Sr3FeCu2O6 (C2/m, no. 12) (cell parameters taken from Ca3FeCu2O6) was studied in DFT (LDA), where its net magnetization equals 0.3 Bohr magnetons per atom.

Y2AgSi (Amm2) was studied in DFT-PBEsol, where its Poisson's ratio (Hill) equals 0.277, its longitudinal wave velocity of the polycrystalline aggregate equals 4.876 km s⁻¹, its transverse sound velocity vt of the polycrystalline aggregate equals 2.707 km s⁻¹ and its θD from elastic constants equals 316.0 K.

Li2LaAlTe4 (P2/m) was studied in DFT (r2SCAN), where its E_form equals -1.1 eV/atom.

KAuI2 (P63/mmc, no. 194) was studied in HISS+SOC, where its θD from elastic constants equals 52.22 K.

Within DFT (r2SCAN), MgGa4O7 (C2/c) (at 3 GPa) is found to have an a-axis lattice constant of 12.45 Å, a b-axis length of 8.798 Å, a length of lattice vector c of 5.438 Å, a mass density of 4.792 g/cc, an average nearest-neighbor distance of 1.834 Å and a shortest bond length from Ga to its first coordination sphere of 1.796 Å.

Within DFT (LDA), ScAuSe2 (P-3m1, no. 164) (remark: doubtful: the gap is so narrow that the bands may be crossed or inverted) is found to have a calculated direct band gap of 0.602 eV.

SrHfP2O8 (P-3m1, no. 164) was studied in AM05+U, where its hole conductivity effective mass (directional harmonic mean) equals 2.131 m_0.

Within mTASK, AsVO4 (I41/amd) is found to have a conduction-band effective mass of 0.73 m_0.